We ran r2SCAN+rVV10 + transition-state theory with a kT/h prefactor on a Si•(O₂Si) dangling bond near the Si(110)/SiO2 boundary (1.4 Å into the amorphous SiO2 from interface 1, total charge 0, reaction: Si-H + HF → Si-F + H2) (remark: one path at one site in one model; the products have a lower arrangement; not checked against measurements) and found that its log10 of the backward rate constant in s⁻¹, including ZPE correction, at 125 °C is -12.8 and its log10 of the backward rate constant in s⁻¹, including ZPE correction, at 400 °C is -2.1.